r2SCAN run on La2Pd5Al3 (space group Ibam, no. 72) finished: unscreened plasma energy of free electrons = 3.15 eV, least unscreened plasma energy over polarisations = 2.80 eV, lowest plasmon = 12.28 eV, plasmonic quality −ε1/ε2 at 633 nm = 0.43, sunlight absorbed by an opaque piece = 38 %, daylight through a 10 nm film = 31 %